Calculated properties

crystal  symmetry  case  method  remark  result  experiment
ordered Sn$_{0.5}$Si$_{0.5}$O$_{2}$  C2  -2% uniaxial strain parallel to [100]  PET-OMat-S (machine-learned potential)  -  V/N 18.4 Å^3/atom  -
B8 Cu1 Fe1  C2/m  -  DFT (PBEsol)  -  V/N 7.7 Å^3/atom  -
ordered W$_{0.25}$Mo$_{0.75}$S$_{0.75}$Se$_{1.25}$  P3m1  (0001) plane strained biaxially by -2.4%  DFT (PBEsol)  doubtful: the gap is so narrow that the bands may be inverted  reciprocal of the direction-averaged inverse hole effective mass 1.251 m0  -
AlBN2  P-6m2  at 4 GPa  MACE-MPA-0+D3(BJ) (machine-learned potential)  without LO-TO splitting  ω$_{max}$(Γ) 1263 cm^-1  -
ordered CdS$_{0.5}$Se$_{0.5}$  C2/m  in the unit cell of Mn$_{2}$SSe  DFT (PBEsol)  doubtful  electronic density of states near the Fermi level (within about 0.4 eV) 0.128 states/eV per atom  -
ordered InP$_{0.5}$Sb$_{0.5}$  R3m  under 2 GPa  DFT (PBE)  -  a-axis lattice constant 4.383 Å; lattice constant c 21.62 Å; density 5.296 g/cc; mean nearest-neighbor separation 2.623 Å; shortest center-to-vertex distance in the P coordination polyhedron 2.549 Å; longest P–X distance (X = first-shell neighbor) 2.635 Å  -
Ge1 O1 P4 Se1 Si3  P1  -  DFT (PBE)  -  calculated minimum vertical band gap 1.242 eV  -
Ge4 Si1 Sn1  C2  -  optB88-vdW  -  V/N 23.4 Å^3/atom  -
Bi1 Sb3 Se1 Te5  R3m  +3% uniaxial strain parallel to [1$\bar{1}$00]  PBEsol0  doubtful: the step to a band edge, which was taken from another method's bands, may not hold here  calculated electronic band gap 0.54 eV  -
ordered Hf$_{0.5}$Zr$_{0.5}$Se$_{2}$  -  atomically thin sheet, both in-plane lattice constants changed by +1.6%  HSE06@PBE  -  calculated minimum vertical band gap 1.491 eV  -
B5N2P2As  Cm  -  MACE-MPA-0 (machine-learned potential)  -  Voigt–Reuss–Hill shear modulus 107.3 GPa; modulus of elasticity (Hill average) 270.1 GPa  -
trigonal selenium  P3$_{2}$21  -  WC  doubtful: it relaxed to a cell whose proportions differ from the given one's by over 8%  reciprocal of the direction-averaged inverse hole effective mass 0.203 m0  hole mass = 1.4 m_e (trigonal, density-of-states)